one Ta atom on suspended single-layer 1T-SnS2 with a closest-spaced pair of V_S, one per face was studied in rev-vdW-DF2 on r2SCAN+rVV10 geometries (remark: the same calculation in r2SCAN+rVV10 missed its lab check), where its energy relative to an adatom on the pristine sheet at the transition state for passing through equals 0.44 eV. one F atom on free-standing graphene with a single C vacancy was studied in r2SCAN+rVV10 (remark: barely checked against measurements), where its deepest-site energy with respect to the adsorbed atom on the undefected layer equals -2.91 eV. one Y atom on suspended monolayer 1H-MoS2 where the two S atoms of one column are both exchanged for O was studied in RPBE on r2SCAN+rVV10 geometries (remark: the same calculation in r2SCAN+rVV10 missed its lab check), where its energy of the most strongly bound site measured from the adatom state on the pristine sheet equals -1.17 eV. Within RPBE-D3(0) on r2SCAN+rVV10 geometries, one Br atom on free-standing monolayer 1H-WS2 with one S vacancy in the upper face (remark: barely checked against measurements) is found to have a deepest-site energy with respect to the adsorbed atom on the undefected layer of -1.26 eV. one Mn atom on free-standing monolayer h-BN with a single B vacancy, at 6% biaxial tension was studied in HSE06+rVV10 on r2SCAN+rVV10 geometries (remark: the same calculation in r2SCAN+rVV10 missed its lab check), where its energy of the most strongly bound site measured from the adatom state on the pristine sheet equals -8.04 eV and its energy relative to an adatom on the pristine sheet at the transition state for passing through equals -8.05 eV.